DFT-PBEsol gives FeCoSi4 [R-3m] (+2.4% biaxial strain in the (0001) plane) an out-of-plane strain normal to (0001) of -2.234 %.

PBE+D3(BJ) gives ordered GaSe$_{0.625}$S$_{0.375}$ [P3m1] (biaxially strained by -4.5% in the (0001) plane) an out-of-plane strain normal to (0001) of 2.562 %.

DFT-PBE gives GeSi5C5Sn [R3] (-2% biaxial strain in the (0001) plane) an out-of-plane strain normal to (0001) of 0.424 %.

DFT-PBE gives Cd$_2$HgS$_3$ [P3m1] (biaxially strained by +1% in the (0001) plane) an out-of-plane strain normal to (0001) of -0.818 %.

PBE+D3(BJ) gives Bi$_3$TeSe$_2$ [P$\bar{3}$m1] (biaxially strained by -3% in the (0001) plane) an out-of-plane strain normal to (0001) of 3.626 %.

DFT-PBEsol gives ScInAlN$_3$ [P3m1] (biaxially strained by +1% in the (0001) plane) an out-of-plane strain normal to (0001) of -0.454 %.

rVV10 gives GeBi2Te4 [R3m] (-3% biaxial strain in the (0001) plane) an out-of-plane strain normal to (0001) of 3.451 %.

DFT-PBE predicts that MoN [P63/mmc] (+1.5% biaxial strain in the (0001) plane) has an out-of-plane strain normal to (0001) of -0.810 %.

PBE+D3(BJ) predicts that TaWS$_2$Se$_2$ [P3m1] (biaxially strained by +0.5% in the (0001) plane) has an out-of-plane strain normal to (0001) of -0.132 %.

DFT-PBE predicts that Na3As-type trirubidium arsenide (biaxially strained by +1% in the (0001) plane) has an out-of-plane strain normal to (0001) of -0.320 %.

DFT-PBE gives zeta′-Au$_5$Sn (biaxially strained by -2.25% in the (0001) plane) an out-of-plane strain normal to (0001) of 2.690 %.

r²SCAN+D3(BJ) predicts that W3ReS4Se4 [P3m1] (+1% biaxial strain in the (0001) plane) has an out-of-plane strain normal to (0001) of -0.586 %.